Calculated properties

crystal; case; theory; Ni-P distance in the transition state (breaking bond) [Å]; magnitude of the transition state's imaginary frequency (rigid slab) [cm-1]; net Bader charge on the adsorbate in the transition state [e]; zero-point correction to the forward barrier [eV]
the reaction Ni(PF3)4* → Ni(PF3)3* + PF3* on Ni/Si-terminated NiSi(111) precovered with 3.9 I per nm²; 1.54 nm² cell; rev-vdW-DF2; 3.17; 82; -0.16; -0.06